Computed values

r²SCAN predicts that Hf₃N₄Sc (Pm3̄m, no. 221) has a maximum phonon frequency at Γ (simulation cell) of 511.4 cm⁻¹ and a mixing energy relative to HfN and ScN in the Fm3̄m structure of -53.82 meV/atom.

GGA-PBEsol gives Cu substituting for Co in Co (Fm-3m) (1 in 27) an electronic DOS in a window of about ±0.4 eV centered on the Fermi energy of 1.129 states/eV per atom, a near-EF spin polarization of -64.91 %, a M_tot per cell of 42.18 μ_B and a maximum site-projected spin moment of 1.694 μ_B.

PBE+D3(BJ) predicts that a two-dimensional crystal of Al₃GaSe₄ has an effective mass of electrons of 0.48 m₀.

vdW-DF predicts that Na3Ag2F5 (Immm) has a ΔEf of -2.32 eV atom⁻¹.

Stillinger-Weber (force field) predicts that zinc-blende cadmium sulfide (1 1 0) (F4̄3m, no. 216) (10.4 Å film) has a surface energy γ of 0.92 J/m2.

GGA-PBE predicts that C₂HfZr (1 1 0) (P4/mmm, no. 123) (4.6 Å film) has a surface energy γ of 1.82 J/m2.

GGA-PBEsol predicts that GeSi₂Sn (1 1 0) (P4/mmm, no. 123) (13.6 Å film) has an E_vac − EF of 4.37 eV.

GGA-PBE predicts that Br₅Cl₃Cs₁₂O₂ (R32, no. 155) (remark: doubtful) has a hole effective mass mh* harmonically averaged over directions of 5.982 m₀.

r²SCAN gives a two-dimensional crystal of tantalum disulfide (remark: doubtful) an electronic DOS in a window of about ±0.4 eV centered on the Fermi energy of 0.594 states/eV per atom.

vdW-DF-cx predicts that a bismuth-for-niobium substitution in N₃NbTi₂ (I4/mmm, no. 139) (1 in 5) (remark: doubtful: it includes the strain energy of another functional's geometry) has a ΔE_sub of 7.78 eV.

AM05 gives W substituting for Zr in Zr2CSe (R-3m) (1 in 14) (remark: doubtful: it includes the strain energy of another functional's geometry) a ΔE_sub of 2.61 eV.

GGA-PBE predicts that a two-dimensional crystal of 1T-platinum diselenide (4 layers) (remark: doubtful) has an electronic DOS in a window of about ±0.2 eV centered on the Fermi energy of 0.189 states/eV per atom.

GGA-PBEsol gives silicon-XII (112̄0) (11.7 Å film, hydrogen-capped) an EA of 3.93 eV.

RPBE gives Al₃As₂P (1 0 0) (I4̄m2, no. 119) (7.9 Å film) an EA of 4.04 eV.

MACE-MPA-0 (machine-learned potential) predicts that Ge₃NbSi₃Ta₂ (C2, no. 5) has a B0 of 211 GPa.

GGA-PBEsol gives a neutral Ge vacancy (next to 2 Ge and 2 Si) in Ge3Si (Imm2) (32-atom cell) a mean radial shift ⟨Δr⟩ of the defect's first neighbours (negative if inward) of -0.267 Å and a largest displacement magnitude among host-lattice atoms of 0.503 Å.

MACE-MPA-0 (machine-learned potential) gives CoNiGeSi (Pmc21) a mean atomic volume of 12.6 Å³/atom.

HSE predicts that AuO₆Ti₂Y (Pmn2₁, no. 31) has a calculated E_gap of 2.48 eV.

GGA-PBEsol predicts that a (001) thin film of tantalum carbide (about 11 Å thick, with Nb for the outermost Ta) has an electronic DOS in a window of about ±0.2 eV centered on the Fermi energy of 0.326 states/eV per atom.

HSEsol gives a neutral Sb vacancy in Y3Au3Sb4 (I-43d) (40-atom cell) a M_tot per cell of 1 μ_B and a maximum site-projected spin moment of 0.051 μ_B.

PBE+D3(BJ) predicts that O₄Sn₃Zn (Pmm2, no. 25) has an a-axis lattice constant of 3.810 Å, a b lattice parameter of 7.775 Å, a c lattice constant of 4.703 Å, a theoretical density of 5.788 g cm⁻³, a mean NN distance of 2.121 Å and an average layer spacing d_avg of 4.702 Å.

PBE+D3(BJ) predicts that CdZnO2 (Cmmm) has a ΔEf of -1.18 eV atom⁻¹.

TPSS gives CeMg2Si2-type As₂BaPd₂ an electronic DOS in a window of about ±0.4 eV centered on the Fermi energy of 0.526 states/eV per atom.

LAK predicts that InMg₅ (P6̄2m, no. 189) has an electronic DOS in a window of about ±0.4 eV centered on the Fermi energy of 0.360 states/eV per atom.

optB88-vdW predicts that a neutral zirconium vacancy defect in zirconium nitride (P6₃/mmc, no. 194) (36-atom cell, Zr-rich) (remark: doubtful: it includes the strain energy of another functional's geometry) has an energy of formation of 4.22 eV.

PET-OMAD-S (machine-learned potential) predicts that Sn2GeSi (R3m) has a C44 of 22.06 GPa, a Poisson's ratio from the Hill-averaged bulk and shear moduli of 0.295, an empirical Vickers hardness estimate of 3.814 GPa, a longitudinal sound velocity vl (polycrystalline) of 4.135 km/s, a vt (polycrystal) of 2.231 km/s and a θD from elastic constants of 245.1 K.

GGA-PBE predicts that Ge₂O₈SiSn (Pm, no. 6) has a hole effective mass mh* harmonically averaged over directions of 1.421 m₀, an arithmetic mean of the Voigt and Reuss shear moduli of 121.5 GPa, a Young's modulus (Voigt–Reuss–Hill average) of 305.8 GPa, a maximum phonon frequency at Γ (simulation cell) of 813.9 cm⁻¹, a Poisson's ratio from the Hill-averaged bulk and shear moduli of 0.258 and a longitudinal sound velocity vl (polycrystalline) of 7.998 km/s.

MEAM (force field) gives Co₆Pd (C2/m, no. 12) a mean atomic volume of 11.8 Å³/atom.

GGA-PBE gives B1 magnesium oxide (1 1 0) (4.5 Å film) a surface energy γ of 2.27 J/m2. In the lab, MgO (Fm-3m) shows a mean surface energy of 1.15 J/m² (surface enthalpy, heat of solution).

r²SCAN+D3(BJ) predicts that a two-dimensional crystal of Mo₂S₃Se (C2/m, no. 12) (3 layers) (remark: doubtful) has a valence band maximum below the vacuum level of 5.18 eV.

PET-OMat-S (machine-learned potential) predicts that a copper-for-magnesium substitution in B₄MgSc (Pmmm, no. 47) (1 in 4) has a ΔE_sub of 1.32 eV.

GGA-PBE gives a two-dimensional crystal of S₃Sb₈Se₆Te₃ (remark: doubtful) an EA of 4.19 eV.